* B6P3AsSb2 (space group No. 6): SevenNet-0 (machine-learned potential) (remark: without LO-TO splitting) highest Γ-point phonon frequency 674 cm⁻¹
* Mg-Cd compound Mg2Cd (space group No. 225): PBEsol (remark: without LO-TO splitting) highest Γ-point phonon frequency 197 cm⁻¹
* Li2PbSn (space group P4/mmm), -1.5% uniaxial strain along [110]: PBE (remark: without LO-TO splitting) highest Γ-point phonon frequency 281 cm⁻¹
* Pd-Bi compound PdBi (space group No. 194): CHGNet 0.3.0 (machine-learned potential) (remark: without LO-TO splitting) highest Γ-point phonon frequency 121 cm⁻¹
* Ca3AsSb (space group No. 221), -2.4% uniaxial strain along [110]: PET-OMat-S (machine-learned potential) (remark: without LO-TO splitting) highest Γ-point phonon frequency 314 cm⁻¹
* ordered AlAs0.5Sb0.5 (space group No. 160), +4.5% shear strain between [1-100] and [0001]: PBE (remark: without LO-TO splitting) highest Γ-point phonon frequency 346 cm⁻¹
* lithium indium tin oxide LiInSnO4 (space group No. 26): MACE-MPA-0 (machine-learned potential) (remark: without LO-TO splitting) highest Γ-point phonon frequency 646 cm⁻¹
* tin silicide SnSi5 (space group No. 156), -2.4% biaxial strain in the (0001) plane: PET-OMAD-S (machine-learned potential) (remark: without LO-TO splitting) highest Γ-point phonon frequency 490 cm⁻¹